We ran an optimally tuned hybrid (PBE-based, with a spin-orbit correction) on Ba4Hf3O10 (I4/mmm) and found that its calculated energy difference ΔE$_{g}$ between the smallest direct and fundamental band gaps using the optimally tuned (OT) hybrid is 0.04 eV.

We ran r²SCAN+U on VMnBiO$_{5}$ (#2) and found that its K$_{0}$ is 54 GPa.